Task: estimate the r²SCAN result for BaPt4As6 (space group C2/c) (temperature: 300).
Answer: lattice thermal conductivity along the most conductive direction at room temperature (BTE, r2SCAN) 9.78 W m⁻¹ K⁻¹, direction-averaged phonon thermal conductivity of the isotopically pure crystal at room temperature from the Boltzmann transport equation with r2SCAN 9.09 W m⁻¹ K⁻¹, four-phonon contribution to the total scattering rate of heat-carrying phonons at room temperature (BTE, r2SCAN) 3.5 %, phonon MFP at 50% of cumulative κL at room temperature from the Boltzmann transport equation with r2SCAN 97.9 nm, lattice thermal conductivity along the a axis at room temperature from the Boltzmann transport equation with r2SCAN 9.02 W m⁻¹ K⁻¹ and κL along b at room temperature (r2SCAN, phonon BTE) 9.78 W m⁻¹ K⁻¹

Q: What does r2SCAN+rVV10 give for Cd2TeS (space group I-42d) (temperature: 300)?
A: The lattice thermal conductivity along the most conductive direction at room temperature (BTE, r2SCAN) is 3.81 W m⁻¹ K⁻¹, the direction-averaged phonon thermal conductivity of the isotopically pure crystal at room temperature from the Boltzmann transport equation with r2SCAN is 3.82 W m⁻¹ K⁻¹, the four-phonon contribution to the total scattering rate of heat-carrying phonons at room temperature (BTE, r2SCAN) is 25.3 %, the phonon MFP at 50% of cumulative κL at room temperature from the Boltzmann transport equation with r2SCAN is 148.1 nm, the lattice thermal conductivity along the a axis at room temperature from the Boltzmann transport equation with r2SCAN is 3.77 W m⁻¹ K⁻¹ and the κL along b at room temperature (r2SCAN, phonon BTE) is 3.77 W m⁻¹ K⁻¹.